m-lithium zirconate(010) slab, thickness t = 4.5 Å; r²SCAN; VBM depth below vacuum 4.9 eV
zinc-blende SnC (F-43m), (110) surface, 7.1 Å film, hydrogen-capped; r²SCAN; VBM depth below vacuum 4.7 eV
GaInSeTe (R3m), 2D slab, thickness of 3 layers; HSE06@PBE (remark: doubtful); VBM depth below vacuum 5.6 eV
InGaSe2, sheet; rev-vdW-DF2; VBM depth below vacuum 6.1 eV
Ge4SSe3 (Pmc2_1), 2D slab, 1 layer thick; optB88-vdW; VBM depth below vacuum 4.8 eV
MoSSe (P6_3mc), 2D slab, thickness of 3 layers; LDA (remark: doubtful); VBM depth below vacuum 6.0 eV
SiGe(100) slab (C2/m), 11.9-Å-thick slab passivated with hydrogen; PBEsol; VBM depth below vacuum 4.4 eV
GeSiO4(001) slab (P2/c), thickness t = 4.7 Å; r²SCAN; VBM depth below vacuum 8.3 eV
mercury telluride, thin film exposing the (110) face, with a thickness of about 7 Å; HSE06@PBE; VBM depth below vacuum 5.4 eV
Al4SiO8 (C2/m), (001) surface, 22.1 Å film; RPBE; VBM depth below vacuum 6.4 eV
Cd2Mg3O5(010) slab (Immm), thickness t = 6.7 Å; PBEsol; VBM depth below vacuum 5.1 eV
4H-zinc sulfide(11-20) slab, thickness t = 9.5 Å; PBEsol; VBM depth below vacuum 6.1 eV; vs observed: ZnS (phase not stated): ionisation energy = 7.5 eV